gaseous ZrF3⁺, singlet, cation of: zirconium trifluoride | ωB97X-D3(BJ) | zero-point energy: 0.173 eV
the reaction CH3CH(CH3)OH* → CH3C(CH3)OH* + H* on Cu(111) | rev-vdW-DF2 (remark: the saddle is mainly another motion than the bond's breaking) | C-H distance in the transition state (breaking bond): 2.60 Å | magnitude of the transition state's imaginary frequency (rigid slab): 28 cm-1 | net Bader charge on the adsorbate in the transition state: 0.05 e | zero-point correction to the forward barrier: -0.20 eV